1. Ag2Au3K (#65): LDA calculated band gap 0.00 eV
2. ordered Sr0.5Ca0.5HfO3 (#148): HSE06 calculated band gap 6.44 eV
3. Cu2DyLuO4 (#164): HSE06 (remark: 4f levels left out) calculated band gap 3.93 eV
4. CuF2 (#42): HSE06+D3 calculated band gap 5.09 eV
5. CeO8Th3 (#217): HSE06 calculated band gap 3.56 eV
6. Cl3CoO2P (#14): r2SCAN+U+rVV10 calculated band gap 3.56 eV
7. Br3GaZn (#14): HSE06 calculated band gap 4.09 eV
8. S2W (#160): HSE06+D3 calculated band gap 1.32 eV; vs experiment: optical gap 2.07 eV (3R)
9. Sc3Ni7B2 (Cmmm): r2SCAN calculated band gap 0.00 eV
10. CMo2Si3Zr3 (#193): r2SCAN calculated band gap 0.00 eV
11. CdMgN3P (#33): HSE06 calculated band gap 3.01 eV
12. CuI2LiMg2Te2 (#113): HSE06 calculated band gap 3.02 eV
13. Mo3Na2Te4 (#2): HSE06 calculated band gap 1.29 eV
14. F36Na11RbRh6 (#143): r2SCAN calculated band gap 0.51 eV
15. BaIn3Mo11NbS12 (#6): r2SCAN+rVV10 calculated band gap 0.12 eV
16. LaO6Ta2 (#155): r2SCAN calculated band gap 0.00 eV
17. Hf3Ni3Sb4 (#220): HSE06 calculated band gap 0.78 eV
18. Sr3SnSeS3 (R3m): HSE06 calculated band gap 1.70 eV
19. N12Rb3Ti8 (#164): r2SCAN calculated band gap 0.00 eV
20. Ag2Cl8MgSn2 (#2): HSE06 calculated band gap 3.83 eV
21. GeLaSe3 (#148): HSE06+D3 calculated band gap 1.79 eV
22. Al2AsLiS4Zn2 (#5): HSE06 calculated band gap 3.60 eV
23. As2Cd3GeS2 (#119): r2SCAN calculated band gap 0.24 eV
24. monoclinic LaO4Ta: HSE06 calculated band gap 5.37 eV